Calculated properties

TM predicts that S substituting for O (2-fold site) in orthorhombic NiZnGeO<sub>4</sub> in Cmcm, #63 (1/16 substitution) (remark: not the ground state) has a net spin magnetisation per cell of 8 μB and a highest spin magnetic moment among all atomic sites of 1.662 μB.

MS-PBEl predicts that a neutral Al vacancy (site 3 of 4) in In3GaAl4N8 in Pm (32-atom cell) has a net spin magnetisation per cell of 3 μB and a highest spin magnetic moment among all atomic sites of 0.537 μB.

rVV10 predicts that Se substituting for I (site 2 of 8) in 8H-cadmium iodide in P3m1, #156 (1/24 substitution) has a net spin magnetisation per cell of 1 μB and a highest spin magnetic moment among all atomic sites of 0.449 μB.

r2SCAN gives a neutral Th vacancy (6-fold site) in Th3N4 in R-3m (28-atom cell) (remark: doubtful) a net spin magnetisation per cell of 0.417 μB and a highest spin magnetic moment among all atomic sites of 0.045 μB.

LDA predicts that a neutral Zn vacancy defect (site 2 of 3) in monoclinic Mg<sub>3</sub>Cd<sub>2</sub>Zn<sub>3</sub>O<sub>8</sub> in Cm, #8 (32-atom simulation cell) (remark: doubtful: the moment doesn't fit the electron count, so bands are partly filled on this k-mesh) has a net spin magnetisation per cell of 1.805 μB and a highest spin magnetic moment among all atomic sites of 0.384 μB.

SCAN+rVV10 gives Sn substituting for Fe in FeAsO4 in C2 (1 in 4) (remark: doubtful: the moment doesn't fit the electron count, so bands are partly filled on this k-mesh) a net spin magnetisation per cell of 4.68 μB and a highest spin magnetic moment among all atomic sites of 3.951 μB.

r2SCAN predicts that a neutral Na vacancy defect in trigonal Cs<sub>2</sub>NaMnH<sub>6</sub> in P-3m1, #164 (60-atom simulation cell) has a net spin magnetisation per cell of 13 μB and a highest spin magnetic moment among all atomic sites of 2.173 μB.

HSE06 gives Br substituting for O in CaO (calcium oxide) (1/16 substitution) (remark: doubtful) a net spin magnetisation per cell of 0.000 μB and a highest spin magnetic moment among all atomic sites of 0.000 μB.

LDA predicts that Na substituting for Al in calcium titanate-type magnesium aluminate (Na doping level: 8.33%) has a net spin magnetisation per cell of 1.999 μB and a highest spin magnetic moment among all atomic sites of 0.447 μB.

r2SCAN predicts that Ag substituting for Cd in tetragonal MgCdGe<sub>2</sub>P<sub>4</sub> in I-4, #82 (1/5 substitution) (remark: doubtful: the moment doesn't fit the electron count, so bands are partly filled on this k-mesh) has a net spin magnetisation per cell of 0.750 μB and a highest spin magnetic moment among all atomic sites of 0.099 μB.

r2SCAN gives Cr substituting for Al (6-fold site) in sillimanite (Al2SiO5) in Pnma (1 in 8) a net spin magnetisation per cell of 3 μB and a highest spin magnetic moment among all atomic sites of 2.555 μB.

r²SCANh predicts that As substituting for Te in cubic KHgTlTe in F-43m, #216 (1/8 substitution) has a net spin magnetisation per cell of 1 μB and a highest spin magnetic moment among all atomic sites of 0.270 μB.

BEEF-vdW predicts that Sb substituting for Te (site 3 of 6) in trigonal Mg<sub>2</sub>BeCd<sub>3</sub>Te<sub>6</sub> in P3m1, #156 (Sb doping level: 4.17%) (remark: doubtful: the moment doesn't fit the electron count, so bands are partly filled on this k-mesh) has a net spin magnetisation per cell of 0.778 μB and a highest spin magnetic moment among all atomic sites of 0.185 μB.

r²SCAN+SOC predicts that a neutral Cr-on-Si antisite in orthorhombic CrSi<sub>2</sub> (chromium disilicide) in Fddd, #70 (36-atom simulation cell) (remark: doubtful) has a net spin magnetisation per cell of 2.001 μB, a highest spin magnetic moment among all atomic sites of 2.574 μB and a maximum absolute local orbital moment of 0.011 μB.

r²SCAN+D3(BJ)-ATM gives a neutral S vacancy defect (site 1 of 2) in tetragonal TiS<sub>2</sub> (titanium disulfide) in I4/m, #87 (36-atom simulation cell) (remark: doubtful: the moment doesn't fit the electron count, so bands are partly filled on this k-mesh) a net spin magnetisation per cell of 0.667 μB and a highest spin magnetic moment among all atomic sites of 0.401 μB.

SOGGA gives Ag substituting for Mg (site 1 of 3) in trigonal Mg<sub>3</sub>CdZn<sub>4</sub>S<sub>8</sub> in P3m1, #156 (1/9 substitution) (remark: doubtful) a net spin magnetisation per cell of 0.168 μB and a highest spin magnetic moment among all atomic sites of 0.033 μB.

r²SCAN+D3(BJ)-ATM gives Li3Ta3O8N in P1 (far pair) a net spin magnetisation per cell of 2 μB and a highest spin magnetic moment among all atomic sites of 1.413 μB.

PBEsol predicts that a neutral native As interstitial in trigonal Ga<sub>9</sub>NAs<sub>8</sub> in P31m, #157 (36-atom simulation cell) (remark: doubtful) has a net spin magnetisation per cell of 0.125 μB and a highest spin magnetic moment among all atomic sites of 0.018 μB.

r2SCAN predicts that In substituting for Sn (site 2 of 4) in trigonal Pb<sub>2</sub>Sn<sub>4</sub>Se<sub>5</sub>Te in P3m1, #156 (1/12 substitution) (remark: doubtful: the moment doesn't fit the electron count, so bands are partly filled on this k-mesh) has a net spin magnetisation per cell of 0.778 μB and a highest spin magnetic moment among all atomic sites of 0.169 μB.

TASK predicts that W substituting for Y (site 2 of 2) in YInO3 in P63cm (1 in 6) (remark: doubtful) has a net spin magnetisation per cell of 2.438 μB and a highest spin magnetic moment among all atomic sites of 1.902 μB.

PBEsol gives Fe substituting for Mn (site 2 of 3) in rhombohedral Mn<sub>3</sub>WO<sub>6</sub> in R3, #146 (1/12 substitution) a net spin magnetisation per cell of 19 μB and a highest spin magnetic moment among all atomic sites of 3.965 μB.

HLE17 predicts that La substituting for Sr in orthorhombic SrO<sub>2</sub> (strontium peroxide) in Cmcm, #63 (1/12 substitution) has a net spin magnetisation per cell of 1.006 μB and a highest spin magnetic moment among all atomic sites of 0.462 μB.

r2SCAN predicts that Mn substituting for Hf in 1T-HfS2 in P-3m1 (1 in 9) has a net spin magnetisation per cell of 3 μB and a highest spin magnetic moment among all atomic sites of 3.173 μB.

mBJ predicts that Sb substituting for Te in monoclinic Ag<sub>2</sub>Al<sub>2</sub>Se<sub>3</sub>Te in C2, #5 (1/4 substitution) has a net spin magnetisation per cell of 1 μB and a highest spin magnetic moment among all atomic sites of 0.270 μB.

PBEsol+SOC predicts that a neutral Sc vacancy defect (site 4 of 4) in orthorhombic Sc<sub>4</sub>InGaN<sub>6</sub> in Pmm2, #25 (24-atom simulation cell) (remark: doubtful: the moment doesn't fit the electron count, so bands are partly filled on this k-mesh) has a net spin magnetisation per cell of 0.636 μB, a highest spin magnetic moment among all atomic sites of 0.172 μB and a maximum absolute local orbital moment of 0.000 μB.

LDA predicts that Cs substituting for Ba in BaCrO4 in I41/amd (1 in 6) (remark: doubtful) has a net spin magnetisation per cell of 0.915 μB and a highest spin magnetic moment among all atomic sites of 0.071 μB.

LDA gives Bi substituting for Te (site 1 of 4) in hexagonal InAl<sub>3</sub>Te<sub>4</sub> in P6<sub>3</sub>mc, #186 (1/24 substitution) (remark: doubtful: the moment doesn't fit the electron count, so bands are partly filled on this k-mesh) a net spin magnetisation per cell of 0.556 μB and a highest spin magnetic moment among all atomic sites of 0.149 μB.

PBEsol+D3 gives Sn substituting for As in tetragonal K<sub>2</sub>CaMgAs<sub>2</sub> in P-4m2, #115 (1/8 substitution) a net spin magnetisation per cell of 1 μB and a highest spin magnetic moment among all atomic sites of 0.488 μB.

PBEsol predicts that Nb substituting for Ga in Ga2Te5 in I4/m (6.25% Nb) has a net spin magnetisation per cell of 2 μB and a highest spin magnetic moment among all atomic sites of 1.218 μB.

PBEsol predicts that Sb substituting for Se (site 2 of 3) in CdZn5Se3Te3 in Cm (1 in 9) (remark: doubtful) has a net spin magnetisation per cell of 0.251 μB and a highest spin magnetic moment among all atomic sites of 0.046 μB.

PBEsol predicts that In substituting for Ca in brownmillerite dicalcium aluminate (1/8 substitution) has a net spin magnetisation per cell of 0.934 μB and a highest spin magnetic moment among all atomic sites of 0.226 μB.

r2SCAN predicts that H substituting for O (site 4 of 4) in monoclinic Ba<sub>2</sub>ZnSi<sub>2</sub>O<sub>7</sub> in C2/c, #15 (1/14 substitution) has a net spin magnetisation per cell of 1 μB and a highest spin magnetic moment among all atomic sites of 0.108 μB.